HSEsol gives a (112̄0)-oriented surface of TiCoSi₄ [R3̄m, No. 166] (7.2 Å thick layer) an average DOS within approximately ±0.2 eV of the Fermi level of 0.391 states/eV per atom.
r2SCAN+rVV10 gives a (101̄0)-oriented surface of Ni₂Cu₇ [P3̄1m, No. 162] (15.0 Å thick layer) an average DOS within approximately ±0.2 eV of the Fermi level of 0.536 states/eV per atom.
PBEsol predicts that a (110)-oriented surface of MnCo₅Ga₄ [P4/mmm, No. 123] (4.0 Å thick layer) has an average DOS within approximately ±0.2 eV of the Fermi level of 1.498 states/eV per atom, a spin polarisation near the Fermi level of -53.73 % and a maximum local spin moment of 3.273 Bohr magnetons.
SOGGA gives a (101̄0)-oriented surface of Mg₃La₃Ir₂Au [P6̄2m, No. 189] (19.6 Å thick layer) an average DOS within approximately ±0.2 eV of the Fermi level of 0.649 states/eV per atom.
r2SCAN+rVV10 gives the (001) surface of MnFeB3 [Cmcm] (8.8 Å film) an average DOS within approximately ±0.2 eV of the Fermi level of 0.338 states/eV per atom, a spin polarisation near the Fermi level of -32.70 % and a maximum local spin moment of 2.937 Bohr magnetons.
r2SCAN gives Co₃Pd [P6₃/mmc, No. 194] an average DOS within approximately ±0.2 eV of the Fermi level of 0.542 states/eV per atom, a spin polarisation near the Fermi level of -51.49 % and a maximum local spin moment of 2.028 Bohr magnetons.
r2SCAN gives a (001)-oriented surface of VCr₂ [I4/mmm, No. 139] (12.9 Å thick layer) (remark: doubtful) an average DOS within approximately ±0.2 eV of the Fermi level of 0.758 states/eV per atom, a spin polarisation near the Fermi level of -17.40 % and a maximum local spin moment of 2.977 Bohr magnetons.
r2SCAN+SOC gives TaSn₂ [P6₂22, No. 180] an average DOS within approximately ±0.2 eV of the Fermi level of 0.471 states/eV per atom.
r2SCAN predicts that a (112̄0)-oriented surface of NiAgCu₂ [R3m, No. 160] (3.9 Å thick layer) has an average DOS within approximately ±0.2 eV of the Fermi level of 0.482 states/eV per atom, a spin polarisation near the Fermi level of -40.64 % and a maximum local spin moment of 0.768 Bohr magnetons.
MGGAC predicts that MgYNi₂Si₂ [P3̄m1, No. 164] has an average DOS within approximately ±0.2 eV of the Fermi level of 0.470 states/eV per atom.
r2SCAN+rVV10+SOC predicts that a (100)-oriented surface of SrRhZn [P4/nmm, No. 129] (6.7 Å thick layer) has an average DOS within approximately ±0.2 eV of the Fermi level of 0.368 states/eV per atom.
HSE06 gives RuCo₆ [R3̄, No. 148] an average DOS within approximately ±0.2 eV of the Fermi level of 0.408 states/eV per atom, a spin polarisation near the Fermi level of -57.00 % and a maximum local spin moment of 2.019 Bohr magnetons.
HISS gives Au₂Al [Cmc2₁, No. 36] an average DOS within approximately ±0.2 eV of the Fermi level of 0.218 states/eV per atom.
PBEsol gives a (110)-oriented surface of Ru₄FeAl₅ [P4/mmm, No. 123] (6.3 Å thick layer) an average DOS within approximately ±0.2 eV of the Fermi level of 0.908 states/eV per atom, a spin polarisation near the Fermi level of -6.09 % and a maximum local spin moment of 2.233 Bohr magnetons.
PBEsol predicts that a (101̄0)-oriented surface of HfNiGe [P6₃mc, No. 186] (10.5 Å thick layer) has an average DOS within approximately ±0.2 eV of the Fermi level of 0.637 states/eV per atom.
BLYP gives La₂AsTe [P4/mmm, No. 123] an average DOS within approximately ±0.2 eV of the Fermi level of 0.464 states/eV per atom and a mean Fermi speed of 5.685 10⁵ m/s.
r2SCAN predicts that a (010)-oriented surface of PdAg₄Sn [C2/m, No. 12] (6.4 Å thick layer) has an average DOS within approximately ±0.2 eV of the Fermi level of 0.357 states/eV per atom.
r2SCAN+SOC predicts that a (101̄0)-oriented surface of ScAu₂Zn₂Ga [P3̄m1, No. 164] (11.6 Å thick layer) has an average DOS within approximately ±0.2 eV of the Fermi level of 0.378 states/eV per atom.
HISS gives Ba₃LaAg₄ [P4/mmm, No. 123] an average DOS within approximately ±0.2 eV of the Fermi level of 0.831 states/eV per atom.
r2SCAN predicts that AuCu2Zn [Pmm2] has an average DOS within approximately ±0.2 eV of the Fermi level of 0.266 states/eV per atom and a mean Fermi speed of 10.41 10⁵ m/s.
r2SCAN predicts that the (110) surface of ZrAuZn2 [Fm-3m] (4.5 Å film) (remark: doubtful) has an average DOS within approximately ±0.2 eV of the Fermi level of 0.722 states/eV per atom.
WC predicts that a (100)-oriented surface of TaRh₂Zn [I4/mmm, No. 139] (4.1 Å thick layer) has an average DOS within approximately ±0.2 eV of the Fermi level of 0.801 states/eV per atom.
HSE06 gives the (101) surface of Sc5RhAg4 [P4/mmm] (13.0 Å film) an average DOS within approximately ±0.2 eV of the Fermi level of 0.551 states/eV per atom.
r2SCAN+rVV10+SOC predicts that the (11-20) surface of CaAuAs [P-6m2] (6.5 Å film) (remark: doubtful: the k-mesh, or the interpolation on it, may be too coarse) has an average DOS within approximately ±0.2 eV of the Fermi level of 0.222 states/eV per atom.